Computed values

compound; case; functional; remark; result
low-density amorphous InGaZnO₄ (mass density 4.75 g/cm³) containing an H_i defect; 168-atom model no. 5; HSE06 + transition-state theory with r²SCAN prefactors; "a learned potential made the glass; the activation energy is too high, to judge by measurements"; "log10 of the defect diffusion coefficient in cm²/s for charge state +1 at 100 °C -21.6; log10 of the defect diffusion coefficient in cm²/s for charge state +1 at 200 °C -17.3; log10 of the defect diffusion coefficient in cm²/s for charge state +1 at 300 °C -14.5; log10 of the defect diffusion coefficient in cm²/s for charge state +1 at 400 °C -12.5"
interstitial hydrogen in amorphous indium gallium zinc oxide (In:Ga:Zn = 3:2:1); sample-averaged; HSE06 (relaxed in HSE06) + transition-state theory with r²SCAN prefactors; "a learned potential made the glass; the activation energy is too high, to judge by measurements"; "log10 of the defect diffusion coefficient in cm²/s for charge state +1 at 100 °C -17.4; log10 of the defect diffusion coefficient in cm²/s for charge state +1 at 200 °C -14.0; log10 of the defect diffusion coefficient in cm²/s for charge state +1 at 300 °C -11.8; log10 of the defect diffusion coefficient in cm²/s for charge state +1 at 400 °C -10.3"
interstitial H in amorphous In-Ga-Zn oxide (In:Ga:Zn = 10:1:1); mean over samples; HISS + transition-state theory with r²SCAN prefactors; "a learned potential made the glass; the activation energy is too high, to judge by measurements"; "log10 D_eff [cm²/s] (T = 100 °C, EF = CBM, trapping at q = -1) -22.6; log10 D_eff [cm²/s] (T = 200 °C, EF = CBM, trapping at q = -1) -17.9; log10 D_eff [cm²/s] (T = 300 °C, EF = CBM, trapping at q = -1) -14.9; log10 D_eff [cm²/s] (T = 400 °C, EF = CBM, trapping at q = -1) -12.8"
oxygen vacancy in amorphous indium–zinc oxide (In:Zn atomic ratio 1:2); 156-atom model no. 5; r²SCAN + transition-state theory; "a learned potential made the glass; not checked against measurements"; "log10 D_eff [cm²/s] (T = 100 °C, EF = CBM, trapping at q = 0) -15.3; log10 D_eff [cm²/s] (T = 200 °C, EF = CBM, trapping at q = 0) -12.4; log10 D_eff [cm²/s] (T = 300 °C, EF = CBM, trapping at q = 0) -10.6; log10 D_eff [cm²/s] (T = 400 °C, EF = CBM, trapping at q = 0) -9.3"
hydrogen interstitial (H_i) in amorphous In-Ga oxide with In:Ga = 1:5; 180-atom model no. 2; HISS + transition-state theory with r²SCAN prefactors; "a learned potential made the glass; the activation energy is too high, to judge by measurements"; "log10 of the defect diffusion coefficient in cm²/s for charge state +1 at 100 °C -19.1; log10 of the defect diffusion coefficient in cm²/s for charge state +1 at 200 °C -15.7; log10 of the defect diffusion coefficient in cm²/s for charge state +1 at 300 °C -13.4; log10 of the defect diffusion coefficient in cm²/s for charge state +1 at 400 °C -11.8"
interstitial hydrogen in amorphous indium gallium zinc oxide (In:Ga:Zn = 1:1:4); 156-atom model no. 4; DD-PBE0 + transition-state theory with r²SCAN prefactors; "a learned potential made the glass; the activation energy is too high, to judge by measurements"; "log10 of the defect diffusion coefficient in cm²/s for charge state +1 at 100 °C -15.7; log10 of the defect diffusion coefficient in cm²/s for charge state +1 at 200 °C -12.6; log10 of the defect diffusion coefficient in cm²/s for charge state +1 at 300 °C -10.7; log10 of the defect diffusion coefficient in cm²/s for charge state +1 at 400 °C -9.3"
interstitial H in amorphous In-Ga-Zn oxide (In:Ga:Zn = 5:1:3); mean over samples; DD-PBE0 + transition-state theory with r²SCAN prefactors; "a learned potential made the glass; the activation energy is too high, to judge by measurements"; "log10 D_eff [cm²/s] (T = 100 °C, EF = CBM, trapping at q = -1) -19.9; log10 D_eff [cm²/s] (T = 200 °C, EF = CBM, trapping at q = -1) -15.9; log10 D_eff [cm²/s] (T = 300 °C, EF = CBM, trapping at q = -1) -13.3; log10 D_eff [cm²/s] (T = 400 °C, EF = CBM, trapping at q = -1) -11.5"
interstitial H in amorphous Ga-Zn oxide (Ga:Zn = 1:5); 150-atom sample no. 1; r²SCAN + transition-state theory; "a learned potential made the glass; the activation energy is too high, to judge by measurements"; "log10 D_eff [cm²/s] (T = 100 °C, EF = CBM, trapping at q = -1) -18.4; log10 D_eff [cm²/s] (T = 200 °C, EF = CBM, trapping at q = -1) -14.7; log10 D_eff [cm²/s] (T = 300 °C, EF = CBM, trapping at q = -1) -12.2; log10 D_eff [cm²/s] (T = 400 °C, EF = CBM, trapping at q = -1) -10.6"
interstitial H in amorphous In-Ga-Zn oxide (In:Ga:Zn = 3:1:2); 168-atom sample no. 6; HSE06 + transition-state theory with r²SCAN prefactors; "a learned potential made the glass; the activation energy is too high, to judge by measurements; the highest saddle's energy is only estimated; corrected for the glass's own relaxation"; "log10 of the defect diffusion coefficient in cm²/s for charge state +1 at 100 °C -16.4; log10 of the defect diffusion coefficient in cm²/s for charge state +1 at 200 °C -13.4; log10 of the defect diffusion coefficient in cm²/s for charge state +1 at 300 °C -11.5; log10 of the defect diffusion coefficient in cm²/s for charge state +1 at 400 °C -10.1"
oxygen vacancy in amorphous indium–gallium–zinc oxide (In:Ga:Zn atomic ratio 1:4:1); 174-atom model no. 5; HISS + transition-state theory with r²SCAN prefactors; "a learned potential made the glass; not checked against measurements; the highest saddle's energy is only estimated"; "log10 of the defect diffusion coefficient in cm²/s for charge state +2 at 100 °C -26.2; log10 of the defect diffusion coefficient in cm²/s for charge state +2 at 200 °C -20.8; log10 of the defect diffusion coefficient in cm²/s for charge state +2 at 300 °C -17.3; log10 of the defect diffusion coefficient in cm²/s for charge state +2 at 400 °C -14.8"
oxygen vacancy in amorphous indium–gallium–zinc oxide (In:Ga:Zn atomic ratio 3:1:1); 168-atom model no. 4; HSE06 (relaxed in HSE06) + transition-state theory with r²SCAN prefactors; "a learned potential made the glass; not checked against measurements"; "log10 of the defect diffusion coefficient in cm²/s for charge state +2 at 100 °C -17.8; log10 of the defect diffusion coefficient in cm²/s for charge state +2 at 200 °C -14.3; log10 of the defect diffusion coefficient in cm²/s for charge state +2 at 300 °C -12.1; log10 of the defect diffusion coefficient in cm²/s for charge state +2 at 400 °C -10.5"
oxygen vacancy in amorphous indium–gallium–zinc oxide (In:Ga:Zn atomic ratio 2:1:1); 171-atom model no. 3; HISS + transition-state theory with r²SCAN prefactors; "a learned potential made the glass; not checked against measurements; the highest saddle's energy is only estimated"; "log10 D_eff [cm²/s] (T = 100 °C, EF = CBM, trapping at q = 0) -20.0; log10 D_eff [cm²/s] (T = 200 °C, EF = CBM, trapping at q = 0) -15.7; log10 D_eff [cm²/s] (T = 300 °C, EF = CBM, trapping at q = 0) -13.0; log10 D_eff [cm²/s] (T = 400 °C, EF = CBM, trapping at q = 0) -11.0"
interstitial hydrogen in amorphous indium gallium zinc oxide (In:Ga:Zn = 2:1:3); 162-atom model no. 3; HSE06 (relaxed in HSE06) + transition-state theory with r²SCAN prefactors; "a learned potential made the glass; the activation energy is too high, to judge by measurements"; "log10 of the defect diffusion coefficient in cm²/s for charge state +1 at 100 °C -17.4; log10 of the defect diffusion coefficient in cm²/s for charge state +1 at 200 °C -14.1; log10 of the defect diffusion coefficient in cm²/s for charge state +1 at 300 °C -11.8; log10 of the defect diffusion coefficient in cm²/s for charge state +1 at 400 °C -10.2"
oxygen vacancy in amorphous indium–gallium–zinc oxide (In:Ga:Zn atomic ratio 1:3:6); 154-atom model no. 1; HSE06 + transition-state theory with r²SCAN prefactors; "a learned potential made the glass; not checked against measurements"; "log10 D_eff [cm²/s] (T = 100 °C, EF = CBM, trapping at q = 0) -26.6; log10 D_eff [cm²/s] (T = 200 °C, EF = CBM, trapping at q = 0) -20.9; log10 D_eff [cm²/s] (T = 300 °C, EF = CBM, trapping at q = 0) -17.2; log10 D_eff [cm²/s] (T = 400 °C, EF = CBM, trapping at q = 0) -14.7"
interstitial hydrogen in amorphous indium gallium zinc oxide (In:Ga:Zn = 2:2:1); 168-atom model no. 4; DD-PBE0 + transition-state theory with r²SCAN prefactors; "a learned potential made the glass; the activation energy is too high, to judge by measurements"; "log10 D_eff [cm²/s] (T = 100 °C, EF = CBM, trapping at q = -1) -26.7; log10 D_eff [cm²/s] (T = 200 °C, EF = CBM, trapping at q = -1) -21.4; log10 D_eff [cm²/s] (T = 300 °C, EF = CBM, trapping at q = -1) -17.9; log10 D_eff [cm²/s] (T = 400 °C, EF = CBM, trapping at q = -1) -15.4"
oxygen vacancy in amorphous indium–zinc oxide (In:Zn atomic ratio 1:1); 162-atom model no. 2; DD-PBE0 + transition-state theory with r²SCAN prefactors; "a learned potential made the glass; not checked against measurements"; "log10 of the defect diffusion coefficient in cm²/s for charge state +2 at 100 °C -20.4; log10 of the defect diffusion coefficient in cm²/s for charge state +2 at 200 °C -16.7; log10 of the defect diffusion coefficient in cm²/s for charge state +2 at 300 °C -14.2; log10 of the defect diffusion coefficient in cm²/s for charge state +2 at 400 °C -12.5"